Computed values

[r2SCAN+rVV10] hydroxylated α-Al2O3(0001) surface bearing 15.3 bridging OH per nm², reaction O-H* + O-La(OH)2* → (O)2La(OH)* + H2O (condensation; following O-H* + LaCp3 → O-La(C5H5)2* + CpH and then O-La(C5H5)2* + H2O → O-La(C5H5)(OH)* + CpH and then O-La(C5H5)(OH)* + H2O → O-La(OH)2* + CpH; the grafted La is bonded to one O and two OH of the surface), 1.37 nm² cell (remark: not checked against measurements): Ea = 0.54 eV, transition-state energy relative to the adsorbed products = 0.07 eV, overall ΔE‡ including the desorption step (greatest rise from any state to any that follows it) = 1.55 eV
[DD-PBE0 on HSE06 geometries] 4H-SiC (P6_3mc), Hg on the Si site, 4H polytype, charge -1, spin 1/2, on the hexagonal site of Si, about C1 symmetry: summed spin population Σρ(C) = 0.83 electrons, summed spin population Σρ(Hg) = 0.11 electrons, summed spin population Σρ(Si) = 0.06 electrons
[HSE06 on r2SCAN geometries] amorphous oxide of Ga and Zn in the atomic ratio 1:2, O atom (bonded to 1 Ga and 3 Zn at 1.87 to 2.06 Å) (the lower in coupling of 2 such), defect-free, quenched sample 6 (remark: such values missed their lab check; a learned potential made the glass): nuclear quadrupole coupling constant C_Q of ¹⁷O = -3.81 MHz
[ωB97M-V/C-PCM//B3LYP-D4] acid hydrolysis of the Si–O bond in the SiO2 cluster model Si(OSiH3)(OH)2-OSiH3 by aqueous H3O⁺, 4 further explicit waters, etchant at 1 mol/L, associative path (remark: this method missed its lab check; probably too high, as the hydronium must stay beside the bond): complexation free energy at 25 °C (reactant complex minus separated reactants) = 27.3 kJ/mol, ΔG for forming the first intermediate, an adduct, from the separate reactants at 25 °C = 79.1 kJ/mol, ΔG of the second intermediate vs. separated reactants (adduct, 25 °C) = 78.3 kJ/mol, relative Gibbs energy of intermediate 3 (adduct, 25 °C, separated reactants = 0) = 82.4 kJ/mol, G(product complex) − G(separated reactants) at 25 °C = 53.5 kJ/mol